DFT results

With ωB97M-V/SMD//B3LYP-D4 with no outer waters, we obtain for the aqueous conversion of [MoO(C6H4O2)(OH)(H2O)] (distorted trigonal bipyramidal, doublet, ligand bound by 2 phenolic O) to [MoO(C6H4O2)(OH)(H2O)2] (octahedral, doublet, ligand bound by 2 phenolic O) (balanced by liquid water; ligand, in any protonation state: catecholate) (remark: not checked against measurements) a standard Gibbs free energy change at 25 °C of 5.6 kJ/mol.
With r2SCAN with semicore states, we obtain for a Zn atom (bonded to 4 O at 1.99 to 2.10 Å) in amorphous oxide of In and Zn in the atomic ratio 1:3 (pristine structure from quench run 5) (remark: such values missed their lab check; a learned potential made the glass; the sign means little, as η is near 1) a ⁶⁷Zn quadrupole coupling constant (C_Q) of -17.3 MHz.